At the r²SCAN level, Hf6C5 [P-3m1] shows a net magnetization of 0.00 μB/atom.